formula  system  method  remark  result
(2×1) phase of H-covered Ge(001)  reaction CH3(g) + H* → CH4(g) (abstraction by a radical) at a surface Sn atom next to Ge, 2.56 nm² cell  RPBE//r2SCAN+rVV10  not checked against measurements; an electron probably moves on adsorption; the surface has already gained unpaired spins  ΔE_ads before reaction (negative if bound) -0.48 eV
β-ZrF4(100)  ligand transfer F* + Zn(CH3)2 → CH3* + ZnF(CH3), which hands CH3 to a top Zr atom (originally bonded to 6 F), 1.54 nm² cell  rev-vdW-DF2//r2SCAN+rVV10  not checked against measurements  adsorption energy of the reactant in the initial state, negative when bound -0.35 eV; ΔE_rxn (separated reactants → separated products) 1.26 eV; energy of reaction from the isolated reactants to the adsorbed products, without desorption -0.30 eV; desorption energy of the volatile product 1.56 eV
hexagonal La2O3(0001) hydroxylated to 10.0 OH/nm²  reaction OH* + NH3 → NH2* + H2O (surface group's replacement), 1.20 nm² cell  HSE06-D3(BJ)//r2SCAN+rVV10  not checked against measurements  ΔE_ads before reaction (negative if bound) -0.60 eV; energy of reaction from isolated reactants to isolated products, at the best site identified 0.82 eV
germanium (100) surface in the 2×1 reconstruction with one bromine atom at each end of every dimer  etch step (*Ge)2GeBr2 + HCl(g) → (*Ge)GeBr2Cl + *GeH (HCl breaking the Ge-Ge back bond; once the site has reacted with 1 Br2), 1.28 nm² cell  rev-vdW-DF2//r2SCAN+rVV10  not checked against measurements; includes the strain of a crowded layer; one ligand starts as a bridge to another atom  energy of adsorption before reaction (negative = favourable) -0.19 eV
bare (110) facet of GaP  etch step NF3(g) → F (on 1 Ga) + NF2 (on 1 P) (NF3 breaking its N-F bond), 1.25 nm² cell  ωB97M-V//r2SCAN+rVV10  not checked against measurements  adsorption energy of the reactant in the initial state, negative when bound -0.26 eV; product energy with respect to the separated reactants -2.36 eV
bare (110) facet of RuO2  etch step CCl4(g) → CCl3 (on 1 Ru) + Cl (on 1 Ru), where the CCl3 is held only through its Cl, with no bond from its C to the surface (CCl4 breaking its C-Cl bond), 1.18 nm² cell  RPBE//r2SCAN+rVV10  not checked against measurements; its electronic state is in doubt; r2SCAN+rVV10's magnetism here may be an artefact  adsorption energy of the reactant in the initial state, negative when bound 0.25 eV
clean Si(111)-2×2 with adatoms  reaction GeH3Cl(g) → GeH3* + Cl* (dissociative adsorption; GeH3 goes to the Si rest atom and Cl to the Si adatom) at an adatom and the nearest rest atom (bare Si and bare Si), 1.54 nm² cell  RPBE//r2SCAN+rVV10  not checked against measurements  ΔE_ads before reaction (negative if bound) 0.09 eV; E_rxn (product vs. separated reactants) -1.82 eV
H/Si0.5Ge0.5(100)-(2×1) at a coverage of one H on each dimer atom  etch step (*Si)GeF3 + HF(g) → *SiH + GeF4(g) (HF breaking the last Ge-Si back bond; once the site has reacted with 2 HF), at the Ge that starts bonded to F at 1.73, F at 1.75, F at 1.75 and Si at 2.39 Å, whose 2.39 Å bond breaks, 1.22 nm² cell  HSE06-D3(BJ)//r2SCAN+rVV10 with a CCSD(T) cluster correction  not checked against measurements; one random arrangement of the alloy  energy of adsorption before reaction (negative = favourable) -0.34 eV
(101)-oriented alpha-cristobalite SiO2 with a silanol number of 4.9 OH/nm2 (all single silanols)  reaction O-H* + SiHMe(OEt)2 → O-SiHMe(OEt)* + EtOH (first ligand exchange), 1.63 nm² cell  HSE06-D3(BJ)//r2SCAN+rVV10  not checked against measurements  pre-reaction adsorption energy (negative = energetically favorable) -1.10 eV; ΔE_rxn (separated reactants → separated products) -0.69 eV; energy of reaction ΔEr at the most favourable site studied (reactants and products both separated) -0.77 eV; E(adsorbed products before desorption) − E(separated reactants) -1.12 eV; E_des of the gas-phase product 0.43 eV
hydroxylated monoclinic HfO2(-111), with 2.3 terminal OH and 2.3 bridging OH per nm²  reaction O-H* + AlHMe2 → O-AlMe2* + H2 (first ligand exchange), 1.31 nm² cell  RPBE//r2SCAN+rVV10  not checked against measurements  pre-reaction adsorption energy (negative = energetically favorable) -1.13 eV; ΔE_rxn (separated reactants → separated products) -2.11 eV; E(adsorbed products before desorption) − E(separated reactants) -2.05 eV; E_des of the gas-phase product -0.06 eV
hydroxylated m-ZrO2(-111) surface bearing 2.3 terminal and 2.3 bridging OH plus 2.3 H2O per nm²  reaction O-H* + Zr(NMe2)4 → O-Zr(NMe2)3* + HNMe2 (first ligand exchange), 1.33 nm² cell  ωB97M-V//r2SCAN+rVV10  not checked against measurements; other bonds change too  ΔE_ads before reaction (negative if bound) -1.71 eV; ΔE_rxn from the separated reactants to the separated products -2.27 eV; energy of reaction from isolated reactants to adsorbed products, before any product desorbs -2.05 eV
GaAs(110), outermost Ga atoms each bonded to one OH, outermost As atoms each bonded to one H  reaction O-H* + AlMe3 → O-AlMe2* + CH4 (first ligand exchange), 1.35 nm² cell  rev-vdW-DF2//r2SCAN+rVV10  not checked against measurements  ΔE_ads before reaction (negative if bound) -1.39 eV; ΔE_rxn from the separated reactants to the separated products -2.51 eV; energy of reaction from isolated reactants to adsorbed products, before any product desorbs -2.69 eV; desorption energy of the gas-phase product 0.18 eV
α-AlF3(01-12) at its sixfold-coordinated site  ligand transfer F* + NbCl5 → Cl* + NbFCl4, which hands Cl to a top Al atom (originally bonded to 6 F), 1.92 nm² cell  r2SCAN+rVV10  not checked against measurements  adsorption energy of the reactant in the initial state, negative when bound -1.80 eV; ΔE_rxn (separated reactants → separated products) 0.11 eV; energy of reaction from the isolated reactants to the adsorbed products, without desorption -1.58 eV; desorption energy of the volatile product 1.68 eV
F/NH-terminated β-Si3N4(0001) (6.0 F/nm², 6.0 NH/nm²)  ligand transfer F* + In(CH3)3 → CH3* + InF(CH3)2, which hands CH3 to a top Si atom (originally bonded to 3 N and 1 F), 1.50 nm² cell  r2SCAN+rVV10  not checked against measurements  adsorption energy of the reactant in the initial state, negative when bound -0.58 eV; ΔE_rxn (separated reactants → separated products) 0.41 eV; energy of reaction from the isolated reactants to the adsorbed products, without desorption -0.42 eV; desorption energy of the volatile product 0.83 eV
otherwise unpassivated InAs(110) surface  reaction H2(g) + CH3* → H* + CH4(g) (exchange with a surface group; the molecule's H atom bonds to the surface group's C atom, and the rest of the molecule stays on the surface) at a surface In atom, a neighbouring As bears H, 1.57 nm² cell  RPBE//r2SCAN+rVV10  not checked against measurements  ΔE_ads before reaction (negative if bound) 0.06 eV; ΔE_rxn from the separated reactants to the separated products -0.28 eV; energy of reaction from isolated reactants to adsorbed products, before any product desorbs -0.16 eV; desorption energy of the gas-phase product -0.12 eV
anatase TiO2(001) with a terminal hydroxyl coverage of 4.7 OH/nm²  reaction O-Ti(OMe)3* + H2O → O-Ti(OH)(OMe)2* + MeOH (co-reactant's ligand exchange; following O-H* + Ti(OMe)4 → O-Ti(OMe)3* + MeOH; the grafted Ti is bonded to one O and one OH of the surface), 1.28 nm² cell  ωB97M-V//r2SCAN+rVV10  not checked against measurements  ΔE_ads before reaction (negative if bound) -0.78 eV; ΔE_rxn from the separated reactants to the separated products 0.62 eV; energy of reaction from isolated reactants to isolated products, at the best site identified 0.12 eV; energy of reaction from isolated reactants to adsorbed products, before any product desorbs 0.11 eV; desorption energy of the gas-phase product 0.50 eV
TiN(111) with a full monolayer of NH in the next-layer N positions  reaction N-TiF3* + NH3 → N-TiF2(NH2)* + HF (co-reactant's ligand exchange; following N-H* + TiF4 → N-TiF3* + HF; the grafted Ti is bonded to one N of the surface), 0.93 nm² cell  r2SCAN+rVV10  not checked against measurements  ΔE_ads before reaction (negative if bound) -0.56 eV; ΔE_rxn from the separated reactants to the separated products 1.31 eV; energy of reaction from isolated reactants to adsorbed products, before any product desorbs 0.62 eV; desorption energy of the gas-phase product 0.69 eV
ScF3(100) at its fivefold site  ligand transfer F* + AlCl(CH3)2 → Cl* + AlF(CH3)2, which hands Cl to a top Sc atom (originally bonded to 5 F; already with 2 Cl in place of as many F), 1.62 nm² cell  ωB97M-V//r2SCAN+rVV10  not checked against measurements  adsorption energy of the reactant in the initial state, negative when bound -2.37 eV
zinc-blende ZnS(110) with one H2S per top-layer Zn, one third dissociated into SH and H  etch step *Zn + *SH + HCl(g) → *Zn-Cl + H2S(g) (HCl turning SH into H2S), 1.22 nm² cell  ωB97M-V//r2SCAN+rVV10  not checked against measurements; the reference surface relaxed to a lower form  adsorption energy of the reactant in the initial state, negative when bound -0.34 eV; ΔE_rxn (separated reactants → separated products) -0.43 eV; energy of reaction at the most favorable site found, from isolated reactants to desorbed products -0.45 eV
clean Re(0001)  reaction CoCp(CO)2 → Co(C5H5)(CO)* + CO* (dissociative adsorption), 1.05 nm² cell  r2SCAN+rVV10  not checked against measurements  ΔE_ads before reaction (negative if bound) -3.94 eV; E_rxn (product vs. separated reactants) -4.17 eV; reaction energy at the most stable site found, from separated reactants to product -4.27 eV
amorphous HfOF2  ligand transfer F* + AlCl(CH3)2 → Cl* + AlF(CH3)2, which hands Cl to a top Hf atom (originally bonded to 6 F), 1.39 nm² cell  HSE06-D3(BJ)//r2SCAN+rVV10  not checked against measurements; one site of one small amorphous model  adsorption energy of the reactant in the initial state, negative when bound -2.00 eV; ΔE_rxn (separated reactants → separated products) 0.02 eV; energy of reaction from the isolated reactants to the adsorbed products, without desorption -2.04 eV; desorption energy of the volatile product 2.07 eV
bare (110) facet of GaSb  etch step *Ga + *SbH2 + HF(g) → *Ga-F + SbH3(g) (HF turning SbH2 into SbH3; once the site has reacted with 2 HF), 1.58 nm² cell  ωB97M-V//r2SCAN+rVV10  not checked against measurements; the reference surface relaxed to a lower form  adsorption energy of the reactant in the initial state, negative when bound -0.47 eV; ΔE_rxn (separated reactants → separated products) 1.13 eV; energy of reaction from the isolated reactants to the adsorbed products, without desorption 0.25 eV
amorphous AlOF  ligand transfer F* + GaCl3 → Cl* + GaFCl2, which hands Cl to a top Al atom (originally bonded to 4 F and 2 O), 1.39 nm² cell  HSE06-D3(BJ)//r2SCAN+rVV10  not checked against measurements; one site of one small amorphous model; the starting site has a lower form  adsorption energy of the reactant in the initial state, negative when bound -1.50 eV; ΔE_rxn (separated reactants → separated products) 0.62 eV
bixbyite-structure In2O3(111) surface hydroxylated with 3.4 bridge-bonded OH per nm²  reaction O-InMe2* + O3 → O-InMe(CH2-OOOH)* (oxidant's insertion; following O-H* + InMe3 → O-InMe2* + CH4; the grafted In is bonded to one O and one OH of the surface), 1.78 nm² cell  rev-vdW-DF2//r2SCAN+rVV10  not checked against measurements  ΔE_ads before reaction (negative if bound) -0.51 eV; E_rxn (product vs. separated reactants) -2.12 eV; reaction energy at the most stable site found, from separated reactants to product -2.18 eV